Calculated properties

Formula; Space group; System; Functional; Remark; Result
wurtzite-phase Al₀.₆₇Sc₀.₃₃N(0001) layer between two platinum (111) contacts held at the same potential; -; 8 cation planes thick, ordered alloy with zigzag chains of the rarer cation, fcc Pt strained to fit the film, abrupt single-domain model, with Ti in place of the metal of the electrode's first plane at its top interface, polarized away from the top interface, planes counted from the interface that the polarization points away from; r²SCAN+rVV10; "not checked against measurements; an electrode reconstructed"; "DOS at the Fermi level in cation layer 7 0.0091 per eV per cation; DOS at the Fermi level in cation layer 8 0.021 per eV per cation"
isolated neutral Ta–Pb diatomic system; -; lowest electronic state found, positive if the Pb end is positive; scalar-relativistic r²SCAN; -; "dipole moment function μ(R) at R = 1.6 Å -2.51 D; dipole moment function μ(R) at R = 1.8 Å -0.62 D; dipole moment function μ(R) at R = 2 Å -1.25 D; dipole moment function μ(R) at R = 2.2 Å -1.68 D; dipole moment function μ(R) at R = 2.4 Å -1.58 D"
(100)-cut slab of θ-Al₂O₃ (C2/m) with 6 cationic layers and vacuum on both sides; -; indexed on a 11.8 × 2.9 × 5.6 Å cell, 2×1 cell, with 1 × (O replaced by 2 Cl) on each face per 33 Å² cell; r²SCAN+rVV10; not checked against measurements; "effective CN in cation plane 1, numbered from the surface inward and averaged over both faces 4.2; effective CN in cation plane 2, numbered from the surface inward and averaged over both faces 4.9; effective CN in cation plane 3, numbered from the surface inward and averaged over both faces 4.9"
fivefold-coordinated site on the α-AlF₃ (011̄2) surface; -; reaction Al* + 3 F* + 3 iPrOH(g) → Al vacancy + Al(OiPr)3(g) + 3 HF(g) at a top Al atom (originally bonded to 5 F), 1.92 nm² cell; rev-vdW-DF2//r²SCAN+rVV10; r2SCAN+rVV10 missed its lab check on which materials etch; energy of the overall reaction per atom removed 6.18 eV
amorphous oxide of Ga and Zn in the atomic ratio 1:1; -; "Ga atom (bonded to 4 O; 3.10 Å from the defect) at interstitial H (charge +1; as a hydroxyl; nearest metals Zn at 2.4 Å, Zn at 2.5 Å, Zn at 2.5 Å, Ga at 3.0 Å and Zn at 3.0 Å)"; HSE06 on r²SCAN geometries; "such values missed their lab check; a learned potential made the glass"; ⁷¹Ga quadrupolar coupling constant C_Q 13.5 MHz
clean (110) surface of rutile-phase SnO₂ following HF adsorption to a coverage of 0.8 molecules/nm²; -; 1.29 nm² cell; HSE06//r²SCAN+rVV10; sensitive to the slab's thickness; "highest occupied energy level in the top half of the slab with respect to vacuum -8.71 eV; CBM of the slab's upper half vs. vacuum -6.23 eV"
post-reactive complex for Nb(CH₃)₃F₂ + Al(CH₃)₃ → Nb(CH₃)₄F + Al(CH₃)₂F (ligand exchange, gas phase); -; singlet; r²SCAN-D4//ωB97X-D3(BJ); not checked against measurements; enthalpy relative to the separated reactants at 298 K -74.4 kJ mol⁻¹
thermal ALD of CuAl2 on Al-terminated θ-CuAl2(001) from Cu(hfac)(cod), then AlH3(N(CH3)3); -; doses: 10 Pa for 2 s then 100 Pa for 10 s, with 5 s purges, cod: 1,5-cyclooctadiene, hfac: hexafluoroacetylacetonate; a mean-field microkinetic model on rev-vdW-DF2 (worse than guessing on published processes); "this model missed its lab check; the precursor already loosens a ligand as it lands; the model has no sink for the precursor's carbon, so any that stays limits growth; some by-products' volatility is assumed; saturation is unsure, as dense layers rebuild the surface; the cycles deposit an excess of the co-reactant's metal, with solid Al2O3 favoured; the co-reactant alone keeps depositing its own metal"; "net GPC (Al, 400 °C) 1e+07 atoms/nm²; net GPC (Cu, 400 °C) 0.00 atoms/nm²"
amorphous oxide of In and Ga in the atomic ratio 3:1; -; "In atom (bonded to 6 O; 3.85 Å from the defect) at an O vacancy with one H 2.3 Å away (charge -1; as H on metal; the missing O was bonded to 4 In; the metals nearest to the vacant site are Ga at 1.6 Å, In at 2.2 Å, In at 2.3 Å, In at 2.6 Å and In at 3.7 Å)"; r²SCAN; "not checked against measurements; a learned potential made the glass; it may ionize in a larger cell; metals trap two of the electrons, and in HSE06 such forms are almost never as stable as charge +1; without the cell's charged background, about 0.2 eV higher per unit of positive charge; with the core hole its sign may differ"; "initial-state In 1s core-level binding energy shift relative to the In average in the defect-free film 0.18 eV; ΔEB(In 1s, initial state) with respect to the same site in the defect-free cell 0.08 eV"
a-Si₂N₂O slab carrying 1.7 NH₂, 3.4 OH and 3.4 NH per nm² of surface; -; "etch step (*NH)(*O)SiF2 + HF(g) + H2O(g) → (*NH)SiF3 + *OH + H2O(g) (HF breaking the Si-O back bond, with H2O as the proton's relay; once the site has reacted with 1 HF), at the Si that starts bonded to F at 1.58, F at 1.60, O at 1.62 and N at 1.68 Å, whose 1.62 Å bond breaks, 1.18 nm² cell"; r²SCAN+rVV10; "one patch of a glass that a learned potential made; one site of one small amorphous model; the saddle covers only a later part of the step; the surface is metastable, as it has a lower form"; "ZPE correction to the activation energy from the adsorbed state 0.08 eV; ZPE correction to the transition-state energy relative to the separated reactants 0.21 eV"
clean monoclinic HfO₂(1̄11) surface; -; "etch step *OH + *OH → *O + H2O(g) (H2O forming from OH and a neighbouring OH; once the site has reacted with 2 HF), 1.31 nm² cell"; RPBE//r²SCAN+rVV10; "not checked against measurements; the initial surface may have a lower form; the reference surface relaxed to a lower form"; ΔEr for forming the adsorbed products, before they desorb 1.00 eV
I elimination from adsorbed SiF₃I to adsorbed SiF₃ on Si-terminated ZrSi₂(021) (lattice axes c < a < b); -; -; RPBE//rev-vdW-DF2; the saddle is mainly another motion than the bond's breaking; TS energy vs. gas-phase reactant 0.46 eV
α-quartz silica; P3₂21; Vac_Si–S_O center, in its lowest form at each charge; DD-r²SCAN; "depends on the cell's size; not checked against measurements"; "shift per unit pressure of the (+2/0) defect level measured from the valence band edge, ET − EV -34 meV/GPa; d(EC − ET)/dp, +2/0 level 163 meV/GPa"
Nb-substituted R3m InGaZnO₄ (Ga-site fraction 4%, dopant density 4.9×10²⁰ cm⁻³); -; crystal with Ga and Zn in separate layers, periodic array of neutral dopants, at the undoped r2SCAN lattice, site symmetry m, no spin-orbit coupling; r²SCAN; not checked against measurements; "mean position of the second-lowest Nb d resonance in the conduction band with respect to the valence band top 3.91 eV; E − EV at the bottom of the second-lowest Nb d conduction-band level 3.78 eV; top of the second-lowest Nb d sub-band lying in the conduction band relative to the valence band maximum 4.08 eV; occupancy of the next-lowest Nb d level in the conduction band 0.0 %; fraction on the niobium atom of the second-lowest Nb d level in the conduction band 51 %"
bond scission of adsorbed HCOO that gives HCO* and O* on rhodium (100); -; -; rev-vdW-DF2; this method missed its lab check; activation energy from the adsorbed reactant 0.89 eV
the reaction SiH2Cl2* → SiHCl2* + H* on Si-terminated TaSi2(10-12) precovered with 9.2 Cl per nm²; -; 1.53 nm² cell; RPBE//rev-vdW-DF2; "the layer has a lower arrangement that the search missed; the barrier may be too high, as the path starts above the reactants' lowest state; the surface itself rearranges; counts from the reactant's rearranged layer; the top may be too high, as its layer is in a higher form than the reactant's; may include a further rebuilding of the surface; the layer is metastable; it binds differently on the clean surface"; transition-state energy relative to that on the clean surface, both referenced to the gas phase 3.40 eV
reaction Pt(CH3)2(CO)2(g) + HCOOH(g) → Pt(s) + CO2(g) + 2 CO(g) + 2 CH4(g); -; -; optB88-vdW//rev-vdW-DF2; this method missed its lab check, putting depositions too far uphill; "reaction energy (electronic) -0.84 eV; ΔG at 200 °C with each gas at 1 bar -2.70 eV; ΔG at 300 °C with each gas at 1 bar -3.05 eV; ΔG at 400 °C with each gas at 1 bar -3.39 eV"
rutile GeO2; P42/mnm; interstitial Pt; DD-RSH-CAM; "a lower state may be missing; spin-orbit coupling matters here, and is left out; less sure for a partly filled d or f shell; a charge may not be stable; the host's gap may be too wide; this method missed its lab check"; "E(3+/4+) - E_VBM 2.53 eV; E_CBM - E(3+/4+) 2.67 eV; E(2+/3+) - E_VBM 2.53 eV; E_CBM - E(2+/3+) 2.66 eV"
pristine Pd(111); -; "Cl atom (bonded to Mo, and to Pd of the surface; one of 2 alike) of intact adsorbed MoO2Cl2, coverage 0.95 per nm²"; r²SCAN ΔSCF on r²SCAN+rVV10 geometries; "not checked against measurements; at best metastable, as a reacted form is lower"; "Cl 2p3/2 BE shift (after adding the work function of the surface without adsorbates, reference: Cl attached to Mo in MoO₂Cl₂ vapor) -3.09 eV; Cl 2p3/2 BE shift, initial-state part (adsorbate-free surface WF added, reference: Cl bonded to Mo in gas-phase MoO₂Cl₂) -0.13 eV; Cl 2p3/2 BE shift due to final-state effects, referenced to Cl bound to Mo in MoO₂Cl₂ vapor (WF of the adsorbate-free surface added to the BE) -2.96 eV"
hydroxylated (001) surface of anatase TiO₂ with 4.7 terminal OH groups per nm²; -; "Si atom (in C7H18NSi, which has no bond to the surface; bonded to N and 3 C) of reacted trimethyl(pyrrolidino)silane (turned into C7H18NSi (with H from the slab, with no bond to the surface)), coverage 0.78 per nm²"; r²SCAN on r²SCAN+rVV10 geometries; "the real surface's full reconstruction is left out; other products may be lower"; "ground-state Bader charge of Si 2.83 e; QTAIM charge of Si in the presence of the core hole, including the hole's charge 2.01 e; increase in the adsorbate's Bader electron population with the core hole (an overestimate of the charge transfer) 0.07"
Sr/Si co-doped zinc-blende AlN (8.33% Sr and 8.33% Si, as fractions of cation sites); -; stress-free, one quasi-random Al40Sr4Si4N48 cell; r²SCAN; the same calculation in HSE06 missed its lab check; theoretical energy band gap (counting any defect levels) 2.67 eV
TaCl₅* on Al-terminated Al₃Ta(110) precovered by CH₃* at 7.2 nm⁻²; -; 1.4 nm² cell; RPBE//rev-vdW-DF2; "the same calculation in rev-vdW-DF2 missed its lab check on clean surfaces; an adsorbed state may be short-lived; the layer has a lower arrangement that the search missed; it binds differently on the clean surface"; adsorption energy relative to that on the clean surface (positive = destabilized) 1.44 eV
the gas-phase silylation Mo(CH2CHCH2)4 + SiH4 → Mo(CH2CHCH2)3(SiH3) + CH3CHCH2; -; -; transition-state theory with Eckart tunneling on ωB97M-V//ωB97X-D3(BJ); "not checked against measurements; part of the path wasn't followed, so the barrier may be higher"; "log10(k∞/cm³ molecule⁻¹ s⁻¹) at 100 °C -27.7; log10(k∞/cm³ molecule⁻¹ s⁻¹) at 200 °C -24.5; log10(k∞/cm³ molecule⁻¹ s⁻¹) at 300 °C -22.4; log10(k∞/cm³ molecule⁻¹ s⁻¹) at 400 °C -20.9"
amorphous oxide of In and Zn in the atomic ratio 1:3; -; "O atom (neighbours Zn at 1.99 Å (which has 3 O), Zn at 2.06 Å (4 O), In at 2.12 Å (5 O), In at 2.19 Å (6 O); 2.0 Å from the defect) at an O vacancy (charge 0; the missing O was bonded to 3 In and 1 Zn; nearest metals In at 1.8 Å, In at 2.0 Å, Zn at 2.5 Å, In at 2.7 Å and In at 3.5 Å)"; HSE06 on r²SCAN geometries; "such values missed their lab check; a learned potential made the glass; it may ionize in a larger cell"; "¹⁷O NMR quadrupolar coupling parameter C_Q -3.23 MHz; asymmetry parameter η of the electric field gradient tensor 0.60"
ligand-exchange pathway from AlH(CH₃)₂ + SiH₄ to AlH₂(CH₃) + SiH₃CH₃ in the gas phase; -; -; CCSD(T)//ωB97X-D3(BJ); not checked against measurements; ΔrH(298 K) 4.2 kJ mol⁻¹
Zn_n (n = 2) on O-precovered Ru(0001) (¼ ML O in hcp hollows, 2×2 periodicity); -; unreacted with the surface; r²SCAN+rVV10; "this method missed its lab check; the slab's magnetism may be an artefact"; ΔE(upright or heaped − flat-lying) 1.09 eV
orthorhombic Hf0.5Zr0.5O2(100) on amorphous SiO2; -; "Si atom (bonded to 4 O at 1.56 to 1.66 Å; 3.5 Å from the defect's centre; 0.9 Å into the amorphous SiO2 from the interface) at an O vacancy with 2 Al in place of Hf and Zr beside it (charge +2; 1.2 Å into the orthorhombic Hf0.5Zr0.5O2 from the interface) in a stack"; r²SCAN ΔSCF on HSE06 geometries; "atoms' shifts narrowly missed their lab check; one small model of the interface; the alloy is an ordered stand-in; the frozen core made Si's shifts 12% too large in test molecules"; ΔBE(Si 2p) vs. the interior mean of defect-free amorphous SiO₂ 0.49 eV
ferroelectric o-phase (Pca21) ZrO₂ (001) layer between two grounded Cu (111) contacts; -; 8 cation planes thick, fcc Cu strained to fit the film, abrupt single-domain model, polarization counted from cubic fluorite; PBEsol on r²SCAN+rVV10 geometries; "the same calculation in r2SCAN+rVV10 missed its lab check; includes any change in the interface's bonding"; electron barrier change ΔΦn upon polarization switching (away from the electrode minus toward it) -0.67 eV
Al (aluminum); Fm3̄m; magnesium atoms randomly occupying aluminum lattice sites, 12.0 per 100 lattice sites; GGA-PBEsol; -; N(EF) 0.39 states/(eV atom)
monoclinic ZrO₂ (1̄11) slab, initially bare and then modified by exchanging O for 2 F (3.0 per nm²); -; recoil ejection of Zr from the surface, kick along the outward normal to the Zr atom, which has 4 Zr-O and 3 Zr-F bonds to the surface and lies 1.76 Å below the highest atom, 1.33 nm² cell at 0 K; RPBE on r²SCAN geometries; "not checked against measurements; the free atom's calculated spin isn't the real one's"; unrelaxed removal energy of neutral Zr (all atoms fixed) 22.92 eV
HfZrO4; Pc; Si on Hf's site, polar orthorhombic phase, Hf and Zr in alternate (001) planes, charge -1, C1 symmetry; PBEsol at r²SCAN's lattice; -; interatomic distance d_Si–O from the defect Si, averaged over 3 adjacent O atoms 1.711 Å
CuAu-I ordered InGaAs2; P-4m2; S on As's site next to interstitial H, In and Ga in alternate (001) planes (the real alloy is mostly random), charge 0; r²SCAN; "such values missed their lab check, which had only other elements; one k-point can split like atoms by about 0.3 eV"; "Ga 2p EB(defective) − EB(pristine) in the initial-state picture for an atom 1.0 Å from the defect centre -0.77 eV; Ga 2p EB(defective) − EB(pristine) in the initial-state picture for an atom 4.1 Å from the defect centre 0.18 eV; initial-state In 3d core-level binding energy shift relative to the pristine crystal, averaged over 2 atoms at 4.2 Å from the defect center (lower value of 2 inequivalent site types at that distance) -0.11 eV; mean In 3d BE shift vs. defect-free bulk in the initial-state approximation (2 atoms 4.2 Å from the defect centre, higher-valued of 2 groups at this distance) 0.33 eV; Ga 2p EB(defective) − EB(pristine) in the initial-state picture for an atom 4.3 Å from the defect centre -0.15 eV"